First-principles data

Formula	Case	Method	Remark	net per-cycle Ru growth at 100 °C [atoms/nm²]
thermal ALD Ru on Ru(0001), pulse sequence RuOF4 → CH3CH2I → H2	doses: 10 Pa for 2 s then 100 Pa for 10 s then 100 Pa for 10 s, with 5 s purges	a mean-field microkinetic model on rev-vdW-DF2 (worse than guessing on published processes)	this model missed its lab check; no growth of Ru, with solid RuO2 favoured; that may be false, as this functional puts deposition too far uphill; the outcome rests on a by-product's vapour pressure, which is very unsure	0.034